- monoclinic hafnium oxide (010) surface (P2₁/c, No. 14), film thickness 7.7 Å: GGA-PBE (remark: doubtful: the cell's symmetry or starting geometry may have kept it from a lower structure) ionization potential 3.69 eV
- N-melilite (Y₂Si₃N₄O₃), (100) surface plane, film thickness 3.8 Å: MACE-MPA-0 (machine-learned potential) surface energy 1.68 J/m²
- BiVC₂ (P3m1, No. 156), 2D slab, 1 layer thick: rev-vdW-DF2 (remark: doubtful) work function 4.59 eV
- Sn₃SeTe₂ (P3̄m1, No. 164): GGA-PBEsol lattice constant a 4.361 Å, lattice constant c 10.68 Å
- Rh₂Sn (010) surface (Pnma, No. 62), film thickness 8.4 Å: SevenNet-l3i5 (machine-learned potential) surface energy 1.35 J/m²
- CaBGeP, (100) film, about 8 Å thick (on the ordered crystal's own axes): r²SCAN work function 3.73 eV
- La₂Ni₂In (101) surface (P4/mbm, No. 127), film thickness 5.2 Å: GGA-PBE mean distance to the nearest neighbour 2.554 Å, distance between the film's outermost nuclei 4.056 Å, shortest distance between two atoms 2.421 Å
- Li₂ZnSi₃ (112̄0) surface (P3m1, No. 156), film thickness 8.1 Å: GGA-PBEsol calculated band gap 0.00 eV